MgZnO2 in R-3m, Ga substituting for Zn, 1 in 8 by PET-OMat-S (machine-learned potential) -> substitution energy 0.92 eV
In5P2As3 in Cm, Se substituting for P (site 2 of 2), 1 in 6 by DFT (PBEsol) (remark: doubtful) -> substitution energy -0.14 eV
Zr4HfN5 in I4/m, no. 87, Cl_N (next to 2 Hf and 4 Zr), 1 in 20 by PW91 (remark: doubtful: it includes the strain energy of another functional's geometry) -> substitution energy 4.48 eV
Si2SnGe in Pmm2, Sb substituting for Si (next to 4 Sn), 1 in 12 by DFT (PBEsol) (remark: doubtful) -> substitution energy 0.41 eV
Bi4Sb2Te9 in P-1, no. 2, Sc_Sb, 1 in 4 by PET-MAD-S 1.6 (machine-learned potential) (remark: doubtful: it includes the strain energy of another functional's geometry) -> substitution energy -3.08 eV
SnGe in P3m1, Sb substituting for Ge (next to 4 Ge), 1 in 12 by optB88-vdW -> substitution energy 0.08 eV
SnGe5N8 in R-3m, no. 166, C_N (next to 4 Ge), 1 in 16 by SevenNet-l3i5 (machine-learned potential) -> substitution energy 1.85 eV
Nb4NiSi in P4/mcc, Pt substituting for Ni, 1 in 4 by RPBE (remark: doubtful: it includes the strain energy of another functional's geometry) -> substitution energy -0.69 eV
Ge5Si7 in P3m1, no. 156, P_Si (site 6 of 7), 1 in 21 by SevenNet-l3i5 (machine-learned potential) -> substitution energy 0.31 eV
Hf2Au in I4/mmm, Zr substituting for Hf, under -0.75% of biaxial strain in the (001) plane, 1 in 18 by AM05 (remark: doubtful: it includes the strain energy of another functional's geometry) -> substitution energy 0.05 eV
Te-I, I_Te, 1 in 27 by PBE+D3 (remark: doubtful: it includes the strain energy of another functional's geometry) -> substitution energy -0.11 eV
ZrSnSe4 in P2/m, Nb substituting for Sn, 1 in 4 by DFT (r2SCAN) (remark: doubtful: it includes the strain energy of another functional's geometry) -> substitution energy -1.81 eV
beta-Si3N4 in P63/m, Se substituting for N (site 2 of 2), 1 in 16 by SevenNet-l3i5 (machine-learned potential) -> substitution energy 5.18 eV
PtSnS4 in P3m1, no. 156, Ga_Pt, 1 in 4 by rev-vdW-DF2 -> substitution energy 0.15 eV
cubic ReO3, Nb_Re, 1 in 8 by DFT (r2SCAN) (remark: doubtful) -> substitution energy -3.62 eV
Mo2S3Te in P3m1, no. 156, As_Te, 1 in 4 by DFT (LDA) (remark: doubtful: it includes the strain energy of another functional's geometry) -> substitution energy 0.17 eV